Simulation summary

formula, functional, remark, result
P4/mbm RbAlF4(100) on I41/amd ThSiO4(110), r²SCAN+rVV10, -, separation work 1.13 J m⁻²; shortest distance across the interface 1.82 Å; interfacial dipole -0.956 eV
magnesium fluoride (100)/gallium arsenide (100), r²SCAN+rVV10, -, separation work 0.206 J m⁻²; shortest distance across the interface 2.33 Å; interfacial dipole -0.00658 eV
"boron phosphide (110)/tin dioxide (100), coincidence cell 3", r²SCAN+rVV10, -, separation work 2.76 J m⁻²; shortest distance across the interface 1.39 Å; interfacial dipole -0.462 eV
hafnium monosilicide (110)/strontium sulfide (100), r²SCAN+rVV10, this method failed a lab check: work of separation, separation work 0.961 J m⁻²
P42/nmc ZrO2(100) on Pnma SnSe(100), r²SCAN+rVV10, -, separation work 0.697 J m⁻²; shortest distance across the interface 2.17 Å; interfacial dipole -0.532 eV
"rhombohedral alumina(01-12)/platinum(II) sulfide (001), coincidence cell 3", r²SCAN+rVV10, -, separation work 0.532 J m⁻²; shortest distance across the interface 2.51 Å; interfacial dipole 0.466 eV
strontium chloride (110)/AgCd2GaS4(100), r²SCAN+rVV10, -, separation work 0.393 J m⁻²; shortest distance across the interface 2.25 Å; interfacial dipole -1.12 eV
niobium carbide (100)/RbSmSe2(10-14), r²SCAN+rVV10, this method failed a lab check: work of separation, separation work 0.629 J m⁻²
P63/mmc PdTe(10-10) on Fd-3m ZnGa2O4(110), r²SCAN+rVV10, this method failed a lab check: work of separation, separation work 0.903 J m⁻²
aluminum fluoride (10-14)/calcium fluoride (110), r²SCAN+rVV10, -, separation work 1.15 J m⁻²; shortest distance across the interface 1.75 Å; interfacial dipole 3.87 eV
"lanthanum monosulfide (100)/ruthenium aluminide (110), coincidence cell 2", r²SCAN+rVV10, -, separation work 2.34 J m⁻²; shortest distance across the interface 2.49 Å; contact potential difference -2.80 eV
TbMg(110)/cadmium chloride (0001), r²SCAN+rVV10, this method failed a lab check: work of separation, separation work 1.55 J m⁻²
P63/mmc WSe2(0001) on C2/c SrAl4O7(110), r²SCAN+rVV10, -, separation work 0.387 J m⁻²; shortest distance across the interface 2.71 Å; interfacial dipole -0.258 eV
RbLaO2(10-14)/yttrium platinum antimonide (110), r²SCAN+rVV10, -, separation work 0.919 J m⁻²; shortest distance across the interface 2.17 Å; interfacial dipole -2.73 eV
I4/mmm MoSi2(001) on P4/mmm BaNb4O6(001), r²SCAN+rVV10, -, separation work 1.45 J m⁻²; shortest distance across the interface 2.57 Å; contact potential difference 1.46 eV
cuprous oxide (111)/yttrium orthovanadate (110), r²SCAN+rVV10, -, separation work 1.36 J m⁻²; shortest distance across the interface 1.85 Å; interfacial dipole -0.0128 eV
barium fluoride (110)/LaOS(201), r²SCAN+rVV10, -, separation work 0.701 J m⁻²; shortest distance across the interface 2.39 Å; interfacial dipole -1.56 eV
hexagonal boron nitride (0001)/zirconium dichloride (0001), r²SCAN+rVV10, -, separation work 0.311 J m⁻²; shortest distance across the interface 3.33 Å; interfacial dipole -0.0326 eV
Im-3m Ta(110) on P21/m Pt6Si5(001), r²SCAN+rVV10, -, separation work 4.55 J m⁻²; shortest distance across the interface 2.59 Å; contact potential difference -0.287 eV
P6222 NbSi2(10-10) on F-43m BAs(110), r²SCAN+rVV10, this method failed a lab check: work of separation, separation work 2.52 J m⁻²
potassium hydride (100)/strontium selenide (100), r²SCAN+rVV10, -, separation work 0.327 J m⁻²; shortest distance across the interface 2.67 Å; interfacial dipole -1.53 eV
Ru4Si3(001)/thorium dioxide (111), r²SCAN+rVV10, this method failed a lab check: work of separation, separation work 1.13 J m⁻²
TiN(001) on LiNbO3(11−20) (lithium niobate structure), r²SCAN+rVV10, this method failed a lab check: a work of adhesion's change between two substrates, ideal work of separation (W_sep) 1.67 J m⁻²; adhesion work (no more than twice the surface energy of the metal) 1.67 J m⁻²; wetting angle θ 93.7 deg
P-3m1 Ta2C(0001) on Fm-3m TaN(100), r²SCAN+rVV10, -, separation work 3.85 J m⁻²; shortest distance across the interface 2.25 Å; contact potential difference 1.97 eV